First-principles data

Calculations on the (110) surface plane of cubic TiNbWAl (F-43m, #216) (6.7 Å film) with r2SCAN yield an electronic DOS in a window of about ±0.2 eV centered on the Fermi energy of 0.703 states/eV per atom.
Calculations on the (100) surface plane of monoclinic zirconium(IV) sulfide (P21/m, #11) (14.4 Å film) with r²SCAN+rVV10 yield an electron affinity χ of 4.89 eV.
Calculations on a neutral Sb-site vacancy (V_Sb) in cubic Ba2AuSb (Fm-3m, #225) (32-atom cell) with r²SCAN+rVV10 yield a calculated electronic gap between occupied and empty levels of 0.000 eV.
Calculations on a neutral Sc antisite on the Al site (Sc_Al) (site 2 of 2) in monoclinic ScIn2Al2N5 (Cm, #8) (30-atom cell, from the pure elements) with PET-OMat-S (machine-learned potential) yield a defect formation enthalpy ΔHf of -1.71 eV.
Calculations on the (111) surface of Fr2WBr6 (Fm-3m) (6.2 Å film) with PBEsol yield an electronic DOS in a window of about ±0.2 eV centered on the Fermi energy of 1.439 states/eV per atom.
Calculations on the (10-11) surface of W7Cr6 (R-3m) (4.1 Å film) with HISS (remark: doubtful) yield a work function Φ of 4.44 eV.
With HSEsol, we obtain for the (101) surface plane of tetragonal IrIn2 (I4/mcm, #140) (12.8 Å film) an electronic DOS in a window of about ±0.2 eV centered on the Fermi energy of 0.381 states/eV per atom.
With HSE06, we obtain for the (100) surface plane of orthorhombic YCuO3 (Pnma, #62) (12.4 Å film) an electron affinity χ of 5.09 eV.
With HSE06, we obtain for a neutral Ni-site vacancy (V_Ni) (5-fold site) in tetragonal Sr2CuNi3Sb4 (P-4m2, #115) (30-atom cell) an electronic DOS in a window of about ±0.4 eV centered on the Fermi energy of 0.368 states/eV per atom.
With SCAN+rVV10, we obtain for YNi3AuB (P-31m) an electronic DOS in a window of about ±0.4 eV centered on the Fermi energy of 0.433 states/eV per atom.
With WC, we obtain for In substituting for Zn (In_Zn) (9-fold site) in orthorhombic LaRh2Zn5 (Immm, #71) (1 in 20) an electronic DOS in a window of about ±0.4 eV centered on the Fermi energy of 0.475 states/eV per atom.
With PBEsol, we obtain for tetragonal MgNiSi (P4/nmm, #129) a lowest ω_opt(Γ) (< 0 if imaginary) of 165.7 cm-1.
With HSE12s, we obtain for the (010) surface plane of monoclinic PdAu2Sn4 (C2/m, #12) (4.2 Å film) a calculated energy band gap of 0.00 eV.
Calculations on orthorhombic Al5P2AsSb2 (Imm2, #44) with PBEsol yield a calculated energy band gap of 0.60 eV.
Calculations on tetragonal IrIn3 (P42/mnm, #136) with vdW-DF-C09 yield an electronic DOS in a window of about ±0.4 eV centered on the Fermi energy of 0.327 states/eV per atom.
Calculations on GaAl3B4CN7 (P1) (middle pair) with LDA (remark: doubtful: it includes the strain energy of another functional's geometry) yield an energy change ΔE on forming the pair from isolated defects of -2.955 eV.
With SevenNet-l3i5 (machine-learned potential), we obtain for the (001) surface of Mg5ZnGa6 (Immm) (12.7 Å film) a specific surface energy of 0.44 J m⁻².
Calculations on a neutral Rh-site vacancy (V_Rh) (next to 12 Rh) in cubic YRh7 (Fm-3m, #225) (32-atom cell) with MN15-L yield an electronic DOS in a window of about ±0.4 eV centered on the Fermi energy of 0.998 states/eV per atom.
With HSE06, we obtain for the (10-10) surface plane of hexagonal Ba2LaAg6 (P6/mmm, #191) (21.6 Å film) a calculated energy band gap of 0.00 eV.
With BEEF-vdW, we obtain for triclinic CdHg4Se3S2 (P1, #1) a volume of 30.0 Å^3/atom.
With HSE03, we obtain for the (100) surface of AgZn2BO4 (I-42m) (7.1 Å film) a calculated energy band gap of 1.86 eV.
Calculations on the (110) surface plane of orthorhombic YTaN2O (Pmc21, #26) (9.4 Å film) with TASK yield an ionization energy of 5.77 eV.
Calculations on Nb2Cr3Mo (R-3m) with PET-OMat-S (machine-learned potential) yield a B0 of 211 GPa.
Calculations on trigonal LiMnIrO6 (P312, #149) with PBEsol (remark: doubtful) yield an elastic stiffness constant C13 of 19.52 GPa, an elastic stiffness constant C33 of 60.83 GPa, an elastic stiffness constant C44 of 22.71 GPa, a largest on-site spin moment of 1.967 μ_B, a Poisson's ratio νH in the Hill approximation of 0.264 and a longitudinal sound speed in the polycrystalline material of 4.395 km s⁻¹.